DFT results

WC predicts that AuBGeS4 in I-4 (keeping the AgBGeS4 lattice) (remark: doubtful) has an electron effective mass of 0.24 m_e.
PBEsol predicts that Ga2S2Te in I41md (uniaxial strain ε = -0.5% along [100]) (remark: doubtful) has an electron effective mass of 0.37 m_e.
rev-vdW-DF2 gives La2PbI2 in R-3m (remark: doubtful: the gap is so narrow that the bands may be inverted) an electron effective mass of 0.33 m_e.
PBEsol gives SiC in P3m1 (shear strain of +0.75% between the [11-20] and [0001] directions) (remark: doubtful) an electron effective mass of 0.35 m_e. When unstrained SiC (phase not stated) is measured, the electron mass is 0.6 m_e (mean value).
r2SCAN gives BaHOBr in P63mc an electron effective mass of 0.38 m_e.
PBEsol predicts that Pb4SnSe2Te3 in Imm2 (under biaxial strain of +1.5% in the (010) plane) (remark: doubtful: the gap is so narrow that the bands may be inverted) has an electron effective mass of 0.11 m_e.
mBJ predicts that Zn5S3Se2 in R3m (-0.75% uniaxial strain along [0001]) has an electron effective mass of 0.24 m_e.
r2SCAN gives Al4CO4 in Cmc21 (shear strain of +2.25% between the [010] and [100] directions) an electron effective mass of 0.39 m_e.
GLLB-SC predicts that K4HgP2 in R-3m has an electron effective mass of 0.38 m_e.
HSE06 gives Pb3STeSe in C2/m (+2.4% biaxial strain in (100), no Poisson relaxation) an electron effective mass of 0.17 m_e.
r2SCAN predicts that Ag4CuBr5 in R3m has an electron effective mass of 0.22 m_e.
OFR2 gives C3H5ClN2S in P21/c (remark: doubtful) an electron effective mass of 5.12 m_e.
LDA predicts that C5H5NO3 in P-1 (remark: doubtful) has an electron effective mass of 3.36 m_e.
PBEsol gives orthorhombic BeSiN2 in Pna21 (-1.5% biaxial strain in the (001) plane) an electron effective mass of 0.47 m_e.
LDA predicts that ordered PbI1.5Br0.5 in P-3m1 (keeping the Ba2I3Br lattice) has an electron effective mass of 0.44 m_e.
r2SCAN predicts that K2BaIrO4 in I-4m2 has an electron effective mass of 2.74 m_e.